Computed values

RbMg4Sb3 (space group P4/mmm, #123); MS2; hole effective mass mh* harmonically averaged over directions: 0.570 m0
Pb4Cd2Se3Te3 (space group Cm, #8); AM05; hole effective mass mh* harmonically averaged over directions: 0.198 m0
half-Heusler TaIrGe; mTASK; hole effective mass mh* harmonically averaged over directions: 0.607 m0
InB4N5 (space group I-4m2, #119); HSE (remark: doubtful); hole effective mass mh* harmonically averaged over directions: 0.918 m0
BaHfAs2O8 (space group C2/m, #12); r²SCAN (remark: doubtful); hole effective mass mh* harmonically averaged over directions: 3.655 m0
In4Ga3P3As4 (space group R3m); r²SCAN; hole effective mass mh* harmonically averaged over directions: 0.112 m0
PdPtGe2S4Se2 (space group Cm, #8); r2SCAN+rVV10; hole effective mass mh* harmonically averaged over directions: 0.909 m0; maximum zone-centre vibrational frequency of the computational cell: 413.6 cm^-1; PtGeS2Se–PdGeS2Se mixing energy (C2/m endmembers as reference): -0.764 meV atom⁻¹
KNaYScTe4 (space group P2/m, #10); GGA-PBEsol; hole effective mass mh* harmonically averaged over directions: 0.285 m0; polycrystalline shear modulus in the Voigt-Reuss-Hill approximation: 18.58 GPa; E_VRH: 46.69 GPa; maximum zone-centre vibrational frequency of the computational cell: 216.1 cm^-1; K2YScTe4–Na2YScTe4 mixing energy (P2/m endmembers as reference): 19.50 meV atom⁻¹; Poisson's ratio (Hill): 0.256
AuBiO4 (space group I-4, #82); GGA-PBEsol (remark: doubtful); hole effective mass mh* harmonically averaged over directions: 2.099 m0
Cu2CaSiS4 (space group I-42m, #121); AK13; hole effective mass mh* harmonically averaged over directions: 1.200 m0
Cd2GeSiAs2P2 (space group C2); GGA-PBEsol; hole effective mass mh* harmonically averaged over directions: 0.148 m0; polycrystalline shear modulus in the Voigt-Reuss-Hill approximation: 34.19 GPa; E_VRH: 88.27 GPa; maximum zone-centre vibrational frequency of the computational cell: 445.9 cm^-1; Cd2GeSiP4–Cd2GeSiAs4 mixing energy (I-4 endmembers as reference): 5.939 meV atom⁻¹; Poisson's ratio (Hill): 0.291
RbNa4CuO2Se (space group P4/mmm, #123); r²SCAN (remark: doubtful); hole effective mass mh* harmonically averaged over directions: 1.892 m0
MgYNO (space group Pmc21, #26); vdW-DF3-opt2 (remark: doubtful); hole effective mass mh* harmonically averaged over directions: 0.526 m0
Pb3SnSTe3 (space group R3m, #160); r²SCAN; hole effective mass mh* harmonically averaged over directions: 0.126 m0
Sr2ScSbO6 (space group Fm-3m, #225); GGA-PBEsol (remark: doubtful); hole effective mass mh* harmonically averaged over directions: 1.124 m0
YIn2GaN4 (space group Pm, #6); GGA-PBEsol; hole effective mass mh* harmonically averaged over directions: 1.922 m0; polycrystalline shear modulus in the Voigt-Reuss-Hill approximation: 47.30 GPa; E_VRH: 127.2 GPa; Poisson's ratio (Hill): 0.345; polycrystalline longitudinal sound velocity: 5.675 km s⁻¹